First-principles data

Formula & Symmetry & Functional & Mean atomic volume [Å³/atom] \\
\hline
In2MoO5 & Immm, orthorhombic & r2SCAN+U & 14 \\
PtSiO4 & P2_1/c, monoclinic & r²SCAN & 9 \\
SrMo2O5 & Cm, monoclinic & r²SCAN & 12 \\
Ta2Au2Ge & P4/n, tetragonal & r²SCAN & 17 \\
LiNbFe2P2 & P4/nmm & r²SCAN & 13 \\
BiCu3O4 & P2/m, monoclinic & r2SCAN+rVV10 & 13 \\
CuCdSbSe3 & Cc, monoclinic & r2SCAN+rVV10 & 25 \\
CuPdO2 & P4_2/mmc, tetragonal & r2SCAN+U+rVV10 & 12 \\
CuAl3O6 & P-1, triclinic & r²SCAN & 9 \\
BaGa2TiO6 & R3m, rhombohedral & r²SCAN & 12 \\
NiBBi & C2/c & r2SCAN+rVV10 & 16 \\
Mo4SeF16 & P-1, triclinic & r2SCAN+U+rVV10 & 14 \\
CeFe3CoGe & P3m1, trigonal & r2SCAN+rVV10 & 15 \\
Co5Pd3 & P4/mmm, tetragonal & r²SCAN & 13 \\
ZnBe2S3 & I4/mmm, tetragonal & r2SCAN+rVV10 & 17 \\
Ti5Ge & P-1, triclinic & r²SCAN & 17 \\